{"formula": "CH3C(CH3)O on Pt(111)", "xc": "rev-vdW-DF2", "ΔE_ZPE,ads [eV]": 0.03, "net Bader charge of the adsorbate [e]": 0.11, "adsorbate-induced work function change, one adsorbate per 1.29 nm² [eV]": -1.30, "highest adsorbate normal-mode frequency (harmonic approximation) [cm⁻¹]": 3069}
{"formula": "Al(dmap)Cl2 adsorbed on Al-terminated Ni2Al3(10-11)", "case": "dmap: 1-dimethylamino-2-propoxide", "xc": "rev-vdW-DF2", "ΔE_ZPE,ads [eV]": 0, "net Bader charge of the adsorbate [e]": -1.14, "adsorbate-induced work function change, one adsorbate per 1.93 nm² [eV]": -0.48, "highest adsorbate normal-mode frequency (harmonic approximation) [cm⁻¹]": 3069}
{"formula": "AlH2(acac) adsorbed on Al/Cu-terminated θ-CuAl2(101)", "case": "acac: acetylacetonate", "xc": "rev-vdW-DF2", "ΔE_ZPE,ads [eV]": -0.01, "net Bader charge of the adsorbate [e]": -1.43, "adsorbate-induced work function change, one adsorbate per 1.41 nm² [eV]": -0.38, "highest adsorbate normal-mode frequency (harmonic approximation) [cm⁻¹]": 3065}
{"formula": "SiFI3 on the Co/Si-terminated (110) surface of CoSi2", "xc": "rev-vdW-DF2", "ΔE_ZPE,ads [eV]": 0.01, "net Bader charge of the adsorbate [e]": 0.11, "adsorbate-induced work function change, one adsorbate per 1.21 nm² [eV]": -0.50, "highest adsorbate normal-mode frequency (harmonic approximation) [cm⁻¹]": 848}